DFT results

crystal; symmetry; case; method; conduction-band deformation potential [eV]
Au3AsS3; #164; -; strained cells' levels (r²SCAN, without spin-orbit coupling); 1.5
palladium dibromide (PdBr2); #62; -; strained cells' levels (r²SCAN, without spin-orbit coupling); 0.5
In2GaAlSiTe4; #164; -; strained cells' levels (r²SCAN, without spin-orbit coupling); 2.3
CaPb2SnTe4; R-3m; temperature: 900, bands: hse06, carriers: electrons, doping: 19; strained cells' levels (r²SCAN, without spin-orbit coupling); 3.7
PbSn2GeTe4; Cm; temperature: 600, bands: hse06, carriers: electrons, doping: 19; strained cells' levels (r²SCAN, without spin-orbit coupling); 3.4
InSbSe3; #12; temperature: 600, bands: hse06, carriers: electrons, doping: 19; strained cells' levels (r²SCAN, without spin-orbit coupling); 1.5
BaCd2Sb2; Pnma; temperature: 600, bands: hse06, carriers: electrons, doping: 19; strained cells' levels (r²SCAN, without spin-orbit coupling); 2.7
HgTe5; #154; temperature: 300, bands: hse06, carriers: electrons, doping: 19; strained cells' levels (r²SCAN, without spin-orbit coupling); 1.1
spinel ZnGa2O4; Fd-3m; temperature: 300, bands: hse06, carriers: electrons, doping: 19; strained cells' levels (r²SCAN, without spin-orbit coupling); 7.8
SnGeSeS; Pmc21; temperature: 900, bands: hse06, carriers: electrons, doping: 19; strained cells' levels (r²SCAN, without spin-orbit coupling); 1.8
GeSbSe; #52; temperature: 600, bands: hse06, carriers: electrons, doping: 19; strained cells' levels (r²SCAN, without spin-orbit coupling); 1.4
Rb4ZnGa12Sb4P6; #217; temperature: 600, bands: hse06, carriers: electrons, doping: 19; strained cells' levels (r²SCAN, without spin-orbit coupling); 2.3
ordered Cd0.75Zn0.25Se; #215; -; strained cells' levels (r²SCAN, without spin-orbit coupling); 4.6
marcasite-type RuSb2; Pnnm; -; strained cells' levels (r²SCAN, without spin-orbit coupling); 1.9
RaPo; #225; temperature: 600, bands: hse06, carriers: electrons, doping: 19; strained cells' levels (r²SCAN, without spin-orbit coupling); 3.0
Cu2HgSiTeS3; Cm; -; strained cells' levels (r²SCAN, without spin-orbit coupling); 4.2